Computed values

Within r2SCAN ΔSCF on r2SCAN+rVV10 geometries, a Mo atom (bonded to 6 C, and to Si of the surface) of intact adsorbed Mo(CO)6 on bare (0001) face of beta-Si₃N₄ (coverage 0.67 × 10¹⁴ cm⁻²) (remark: not checked against measurements; the surface is metastable, as it has a lower form; at best metastable, as a reacted form is lower; less sure for a transition metal in a compound) is found to have a core-level Mo 3d5/2 binding-energy shift relative to Mo bonded to 6 C in gaseous hexacarbonylmolybdenum of -0.65 eV, an initial-state part of the Mo 3d5/2 shift (relative to Mo bonded to 6 C in gaseous hexacarbonylmolybdenum) of 0.58 eV and a final-state (screening) part of the Mo 3d5/2 shift (relative to Mo bonded to 6 C in gaseous hexacarbonylmolybdenum) of -1.23 eV.

Within harmonic transition-state theory on optB88-vdW//rev-vdW-DF2, the reaction Ir(acac)(CO)2* → Ir(CH3C(O)CC(CH3)O)(CO)2* + H* on Ir(211) precovered with 1.6 acac per nm² (1.82 nm² cell, acac: acetylacetonate) (remark: the same calculation in rev-vdW-DF2 missed its lab check on clean surfaces' barriers; the layer has a lower arrangement that the search missed; the layer rearranges into a higher form than its reference, and a lower one may exist; the search may have missed a lower arrangement of the layer; may be too fast, as any rise to the separated fragments isn't counted) is found to have a log₁₀ of the reaction probability per gas-surface collision at 300 °C, without blocking by the layer of 0.0.

Within rev-vdW-DF2//r2SCAN+rVV10, the etch step (*O)2SiF2 + Cl2(g) → (*O)SiClF2 + *OCl (Cl2 breaking the Si-O back bond) on amorphous SiO₂ with 4.1 F/nm² (site with one Si atom initially bonded to two F (1.56, 1.58 Å) and two O (1.60, 1.61 Å), 1.45 nm² surface cell) (remark: not checked against measurements; one patch of a glass that a learned potential made; one site of one small amorphous model; the surface is metastable, as it has a lower form) is found to have an adsorption energy of the unreacted molecule (negative = exothermic) of -0.30 eV, a ΔE_rxn (separated reactants → product) of 1.29 eV and a ΔE (separated reactants → product, best site) of 1.25 eV.

Within HSE06 ΔSCF on r2SCAN+rVV10 geometries, a surface O atom (bonded to H and Hf, and to Hf of the adsorbate; 0.2 Å above the adsorbate-free surface's top heavy atom) beside intact adsorbed Hf(OtBu)4 on hydroxylated m-HfO₂(-111) with terminal and bridging OH coverages of 2.3 and 2.3 nm⁻² (coverage 0.57 × 10¹⁴ cm⁻²) (remark: its lab check passed, but had no case like this) is found to have an O 1s binding energy (referenced to the vacuum level of the adsorbate-free surface, calibrated to one measured line) of 536.79 eV and a ΔBE(O 1s) vs. the substrate peak of 1.59 eV.

Within r2SCAN+rVV10, a Si atom (in C4H12NSi; bonded to 2 C and N, and to C of the surface) of reacted SiMe3(NMe2) (split into C4H12NSi (on C and Si) and CH3 (on Si)) on adsorbate-free 4H-SiC(11-20) surface (coverage 0.93 × 10¹⁴ cm⁻²) (remark: other products may be lower) is found to have a bonded Si–C distance of 1.87 angstrom, a bonded Si–N distance of 1.90 angstrom, a bond length between adsorbate Si and surface C of 1.88 angstrom and a height above the topmost non-hydrogen atom of the adsorbate-free surface of 1.8 angstrom.

Within r²SCAN, an In atom (bonded to 6 O; 3.62 Å from the defect) at interstitial H (charge -1; as H on metal; nearest metals In at 1.8 Å, In at 2.1 Å, In at 2.8 Å, Ga at 3.1 Å and In at 3.2 Å) in amorphous 2:1:1 indium-gallium-zinc oxide (remark: not checked against measurements; a learned potential made the glass; usually not the lowest form at this charge; without the cell's charged background, about 0.2 eV higher per unit of positive charge; with the core hole its sign may differ) is found to have an initial-state ΔBE(In 1s) vs. the In mean in the defect-free film of -0.10 eV and an initial-state In 1s core-level binding energy shift relative to the same atom in the defect-free structure of 0.14 eV.

Within PBEsol on r2SCAN+rVV10 geometries, ferroelectric orthorhombic (Pca2_1) Hf₀.₅Zr₀.₅O₂(001) sandwiched between IrAl(110) electrodes under short-circuit conditions (8 cation planes thick, ordered alloy, CsCl-type IrAl strained to fit the film, abrupt single-domain model, polarization counted from cubic fluorite, polarized from bottom to top, with one O moved from the film's outermost layer into the electrode at the top interface, one per 79 Å², neutral cell) (remark: the same calculation in r2SCAN+rVV10 missed its lab check; an electrode reconstructed; the defect may be spread over several sites) is found to have an E(O moved into electrode) − E(O on its original site) of 3.22 eV.

Within r2SCAN+rVV10 with HSE06 band edges, tin on the antimony site in ordered AlSb₀.₅As₀.₅ (#115) (ordered alloy) (remark: spin-orbit coupling matters here, and is left out; this method missed its lab check) is found to have an acceptor ionization energy (0/-) of 0.63 eV and a (0/-) charge transition level below the CBM of 0.71 eV.